We ran PBEsol on ordered In0.75Ga0.25 (Cmmm) (at p = 1 GPa) (remark: without LO-TO splitting) and found that its highest-frequency Γ mode without LO–TO splitting is 132 cm⁻¹.
We ran r2SCAN on tribarium tungstate (Ba3WO6) (R-3) (biaxially strained by +0.8% in the (0001) plane) and found that its ε⊥ (normal to the (0001) plane) is -1.011 %.
We ran RPBE on an isolated sheet of BiLiCl4 and found that its E_vac − E_CBM is 4.81 eV.
We ran PBE on BaCaYNbO6 (F-43m) and found that its calculated Eg is 2.97 eV.